Simulation summary

compound	space group	case	method	remark	result
Ru(0001) (clean surface)	-	reaction Ru(dmbd)(CO)3 → C9H9O3Ru* + H* (by C-H scission; Ru(dmbd)(CO)3 = tricarbonyl(2,3-dimethylbutadiene)ruthenium), 1.01 nm² cell, gas at 10 Pa	transition-state theory on rev-vdW-DF2//r²SCAN+rVV10	this method missed its lab check on sticking probabilities; other bonds change too; with estimated vibrations	log10 of the net rate per site in s⁻¹, ignoring competing reactions (150 °C) 4.2; log10 of the net rate per site in s⁻¹, ignoring competing reactions (250 °C) 4.1; log10 of the net rate per site in s⁻¹, ignoring competing reactions (350 °C) 4.1; log10 of the net rate per site in s⁻¹, ignoring competing reactions (450 °C) 4.1
clean AlN(10-10)	-	O atom (bonded to C, and to Al of the surface) of intact adsorbed acetylacetone (enol), coverage 1.08 per nm²	PBEsol ΔSCF on r²SCAN+rVV10 geometries	its lab check passed, but had no case like this; at best metastable, as a reacted form is lower	core-level O 1s binding energy (from the vacuum level of the adsorbate-free surface, calibrated to one measured line) 536.42 eV
gaseous [GaCl2Br]2	-	-	PBE0-D3(BJ)	-	shortest Ga-Cl distance (centre to ligand) 2.112 Å; longest Ga-Cl distance (centre to ligand) 2.320 Å; Ga-Br distance (centre to ligand) 2.249 Å; intrinsic atomic orbital charge on the central Ga 0.68 e; Bader charge on the central Ga 1.58 e; distance between the two central atoms 3.260 Å
gaseous Rh(MeCp)	-	name: (methylcyclopentadienyl)rhodium	PBE0-D3(BJ)//ωB97X-D3(BJ)	the singlet is spin-contaminated, so the true gap is probably about twice this	electronic energy of the singlet relative to the triplet 0.26 eV
wurtzite AlN with 33.3% Sc on the cation sublattice	-	(0001) film at -2% biaxial strain, one quasi-random Al32Sc16N48 cell, single domain	DFT (PBEsol)	not checked against measurements	piezoelectric constant e33 1.90 C/m²; piezoelectric constant e31 -0.79 C/m²; piezoelectric constant e15 -0.39 C/m²; piezoelectric constant e31,f of a clamped film -1.86 C/m²
hydroxylated anatase TiO2(001), with 4.7 terminal OH per nm²	-	etch step *Ti + *OH + HF(g) + H2O(g) → *Ti-F + H2O(g) + H2O(g) (HF turning OH into H2O, with H2O as the proton's relay), 1.28 nm² cell	ωB97M-V//r²SCAN+rVV10	not checked against measurements	co-adsorption energy of both molecules before reaction (negative if bound) -1.29 eV
gas-phase reaction e + Mg(OAc)$_{2}$ → Mg(OAc) + OAc⁺ + 2e with rearrangement of the cation	-	-	r²SCAN-D4//ωB97X-D3(BJ)	not checked against measurements	thermochemical threshold energy at 0 K 13.19 eV
NbPd$_{2}$	No. 71	r2SCAN structure, axes a < b < c	DFT (PBEsol)	-	ballistic conductance per area (across the (001) plane) 0.588 ×10¹⁵ S/m²; ballistic conductance per area (across the (100) plane) 1.08 ×10¹⁵ S/m²; ballistic conductance per area (across the (010) plane) 0.934 ×10¹⁵ S/m²; ballistic conductance per area (across the (110) plane) 1.05 ×10¹⁵ S/m²; ballistic conductance per area (across the (101) plane) 1.06 ×10¹⁵ S/m²; ballistic conductance per area (across the (011) plane) 0.880 ×10¹⁵ S/m²
vapor-phase conversion of Ta(CH$_{3}$)$_{3}$Cl$_{2}$ and AlH$_{3}$ into TaH(CH$_{3}$)$_{2}$Cl$_{2}$ and AlH$_{2}$(CH$_{3}$) by exchange of ligands	-	-	ωB97X-D3(BJ)	-	Ta-C distance (reacting bond in the first reactant) 2.14 Å; Ta-C Mayer bond order (reacting bond in the first reactant) 1.10; Hirshfeld charge on the Ta in the first reactant 0.68 e; Al-H distance (reacting bond in the second reactant) 1.59 Å; Al-H Mayer bond order (reacting bond in the second reactant) 0.95; Hirshfeld charge on the Al in the second reactant 0.49 e
gas-phase dissociative electron attachment e⁻ + SbH2(NMe2) → SbH(NMe2)⁻ + H	-	-	B2GP-PLYP-D3(BJ)//ωB97X-D3(BJ)	not checked against measurements	thermochemical threshold energy at 0 K 1.49 eV
gaseous BBr2(SH)	-	name: dibromo(sulfanyl)borane	ωB97X-D3(BJ)	-	B-Br distance (center to ligand) 1.904 Å; B-S distance 1.777 Å; Br-B-Br angle 120 degrees; smallest Br-B-S angle 118 degrees; largest Br-B-S angle 123 degrees
W(110) (clean surface)	-	ZrCl4 adsorbed on a full inhibitor layer of (dimethylamino)trimethylsilane (bound by SiMe3(NMe2) → SiC5H14N* + ½ H2; 2.0 per nm²), 1.48 nm² cell, gas at 10 Pa	transition-state theory on optB88-vdW//r²SCAN+rVV10	not checked against measurements; the inhibitors move aside, over an unknown barrier; with estimated vibrations	log10 of the equilibrium fractional coverage by the intact molecule, ignoring reactions (250 °C) -0.2
unsupported ultrathin film of alpha-phase Al$_{2}$O$_{3}$ (corundum, R-3c) consisting of 8 cation layers parallel to (0001)	-	indexed on a 4.8 × 4.8 × 13.0 Å cell, bare	one-shot HSE06 on r²SCAN+rVV10 orbitals and geometries	this method missed its lab check; the k-mesh can miss a band edge	ionisation energy (from the bulk band edge, mean of both faces) 7.58 eV
h-boron nitride	-	yttrium dopant on a boron site, in the growth that favours it most, with chemical potentials relative to the elements of -1.69 eV for Y and -0.42 eV for B	r²SCAN+rVV10 with HSE06 band edges + a polaron self-interaction correction	not converged with the cell's size; not checked against measurements	formation energy with Fermi level at valence band top (charge +1) 3.37 eV
CH$_{3}$CHCHC(CH$_{3}$)O on Al-terminated θ-CuAl$_{2}$(001)	-	-	r²SCAN+rVV10//rev-vdW-DF2	the same calculation in rev-vdW-DF2 missed its lab check on binding energies	harmonic free energy of adsorption at 10 Pa (200 °C) -1.20 eV; harmonic free energy of adsorption at 10 Pa (300 °C) -0.89 eV; harmonic free energy of adsorption at 10 Pa (400 °C) -0.60 eV
Ta_2 on Si(111):CH$_{3}$, one CH$_{3}$ per outermost Si atom	-	unreacted with the surface	rev-vdW-DF2	the same calculation in r2SCAN+rVV10 missed its lab check; may include a change of the surface itself; rests on an intact structure that is metastable against reacting with the surface; a lower structure may have been missed	energy of the heaped or upright form less the flat-lying form -0.33 eV
single Cu adatom at an A step (with a square microfacet) of fcc Co(111)	-	-	transition-state theory on r²SCAN+rVV10 with RPBE's prefactor	this method missed its lab check on barriers	rate per path of descending the step by a hop (25 °C) 2.1 s⁻¹; rate per path of descending the step by a hop (100 °C) 520 s⁻¹; rate per path of descending the step by a hop (250 °C) 270000 s⁻¹; rate per path of descending the step by a hop (400 °C) 8.8e+06 s⁻¹
amorphous In-Ga-Zn-O (In:Ga:Zn = 10:1:1)	-	Zn atom (bonded to 4 O; 4.00 Å from the defect) at interstitial H (charge +1; as a hydroxyl; nearest metals In at 2.5 Å, In at 2.6 Å, In at 2.7 Å, In at 2.9 Å and In at 3.1 Å)	r2SCAN meta-GGA	such values missed their lab check; a learned potential made the glass; includes a lasting rearrangement of the glass	quadrupole coupling C_Q of ⁶⁷Zn 28.4 MHz; field-gradient asymmetry η 0.42
non-crystalline SiO$_{2}$ with 4.1 surface OH groups per square nanometer	-	reaction O-[C3H9Si]* + WF6 → O-WF5* + [C3H9Si]F at a full inhibitor layer of (dimethylamino)trimethylsilane (bound by SiMe3(NMe2) + H* → SiC3H9* + C2H7N; 2.8 per nm²), 1.45 nm² cell	r²SCAN+rVV10	one patch of a glass that a learned potential made; the slab has a lower form	Bader charge of the reacting O atom at the transition state -1.44 e; Bader charge of the reacting Si atom at the transition state 2.95 e; Bader charge of the reacting W atom at the transition state 3.45 e; Bader charge of the reacting F atom at the transition state -0.75 e
gaseous MeCp	-	name: methylcyclopentadienyl radical	binary-encounter-Bethe (BEB) theory on Hartree-Fock orbitals with an ωB97M-V threshold	not checked against measurements; its ionization threshold is unsure	total electron-impact ionization cross section at 50 eV 12.7 Å²; total electron-impact ionization cross section at 70 eV 13.4 Å²; total electron-impact ionization cross section at 100 eV 13.0 Å²; total electron-impact ionization cross section at 200 eV 10.3 Å²; total electron-impact ionization cross section at 500 eV 6.02 Å²; total electron-impact ionization cross section at 1000 eV 3.65 Å²
gas-phase dissociative electron attachment e⁻ + C6H5F → Ph⁻ + F	-	parent molecule: fluorobenzene	B2GP-PLYP-D3(BJ)//ωB97X-D3(BJ)	not checked against measurements	thermochemical threshold energy at 0 K 4.34 eV
the reaction HCOOH* + Br* → HCOO* + HBr* on Mo(110)	-	-	rev-vdW-DF2	this method missed its lab check	activation barrier from the separately adsorbed reactants 1.44 eV
columbium	No. 229	substrate-free layer, 0.5 nm thick, parallel to the (100) plane, 3 atomic layers, 300 K, current along [001]	PBEsol on rescaled r²SCAN geometries	not checked against measurements	ballistic conductance per width 7.16 G₀/nm; ballistic conductance per cross-sectional area 1.13 ×10¹⁵ S/m²; ratio to the bulk's ballistic conductance per area 0.570; ratio to the bulk's conductivity (at the same constant relaxation time) 0.552
bulk solid phase of ZnO	P63mc	etch reaction ZnO(s) + 2 CH3SH(g) → Zn(SCH3)2(g) + H2O(g)	rev-vdW-DF2//r²SCAN+rVV10	only r2SCAN+rVV10 has a lab check's verdict	overall reaction energy per atom removed 0.69 eV
amorphous InGaZnO4 of low density (5.24 g/cm³)	-	Zn atom (bonded to 4 O; 3.06 Å from the defect) at an O vacancy holding one H (charge -1; as H on metal; the missing O was bonded to 2 In and 2 Zn; nearest metals In at 1.7 Å, Zn at 1.8 Å, In at 2.1 Å, Zn at 2.3 Å and Ga at 3.4 Å)	LAK on r²SCAN geometries	such values missed their lab check; a learned potential made the glass; it may ionize in a larger cell; metals trap two of the electrons, and in HSE06 such forms are almost never as stable as charge +1	quadrupole coupling C_Q of ⁶⁷Zn -10.9 MHz
wet-etch step in which aqueous NH$_{2}$O⁻ breaks the Si-O bond of the SiO$_{2}$ cluster model Si(OH)$_{2}$F-OSi(OH)$_{3}$	-	3 further explicit waters, etchant at 1 mol/L, associative path	ωB97M-V/C-PCM//B3LYP-D4	this method missed its lab check; the change with temperature is unreliable	log10 of the Eyring rate per bond in s⁻¹ (80 °C, 1 mol/L of etchant) 4.6
NbCp(CO)4 adsorbed on Si-terminated NbSi2(10-12)	-	-	detailed balance with unit sticking on r²SCAN+rVV10//rev-vdW-DF2	the same calculation in rev-vdW-DF2 missed its lab check on binding energies; some starts fell apart, so it may be short-lived	log10 of the desorption rate constant in s⁻¹ (200 °C) 1.4; log10 of the desorption rate constant in s⁻¹ (300 °C) 4.6; log10 of the desorption rate constant in s⁻¹ (400 °C) 6.7
a-SiBCN containing 8 at.% H (Si$_{28}$B$_{24}$N$_{54}$C$_{8}$H$_{10}$ cell)	-	reaction Si-N + H2 → Si-H + H-N of one molecule with one Si-N bond, at one 1.74 Å bond picked as typical, with the attacked Si bonded to 4 N, and the leaving N to 1 B and 2 Si at angles of 116° and 121° to the bond	r²SCAN+rVV10	the glass is a bond-switching model; other bonds change too; this glass's gap and easiest reactions may be those of defects; the attacked bond doesn't fully break	zero-point correction to the transition-state energy (relative to the free gas and the empty glass) 0.14 eV; zero-point correction to the reaction energy (from the free gas and the empty glass) 0.28 eV
interstitial H at the (131) twin boundary in C54 TiSi$_{2}$	-	one solute atom per 0.73 nm², with a the shortest axis and c the longest	DFT (PBEsol)	not checked against measurements	segregation energy from an interstitial site in bulk TiSi2 (negative if bound) (most stable site) -0.31 eV
reaction cyclo[C(CH3)(O)CHCHCHCH]* → (MeCp)* + O* on Ir(211)	-	-	harmonic transition-state theory on optB88-vdW//rev-vdW-DF2	the same calculation in rev-vdW-DF2 missed its lab check on barriers	log10 of the forward rate constant in s⁻¹ (200 °C) 2.2; log10 of the forward rate constant in s⁻¹ (300 °C) 4.2; log10 of the forward rate constant in s⁻¹ (400 °C) 5.5; log10 of the backward rate constant in s⁻¹ (300 °C, per site at unit coverages) -4.4
otherwise clean Ge(001)-2×1 with an in-plane strain of +1.5%	-	reaction H* + H* → H2(g) (recombinative desorption) at neighbouring atoms of two dimers in one row (Ge-H and Ge-H), 2.64 nm² cell	transition-state theory on HSE06-D3(BJ)//r²SCAN+rVV10	r2SCAN+rVV10 missed its lab check on barriers	log10 of the rate constant of crossing the barrier in s⁻¹ (300 °C) -0.5; log10 of the rate constant of crossing the barrier in s⁻¹ (400 °C) 1.6; log10 of the rate constant of crossing the barrier in s⁻¹ (500 °C) 3.1
gaseous CuI2⁻	-	singlet, anion of: copper diiodide	ωB97X-D3(BJ)	-	harmonic wavenumber (mode 1 of 4 in ascending order) 68 cm-1; harmonic wavenumber (mode 2 of 4 in ascending order) 71 cm-1; harmonic wavenumber (mode 3 of 4 in ascending order) 137 cm-1; harmonic wavenumber (mode 4 of 4 in ascending order) 291 cm-1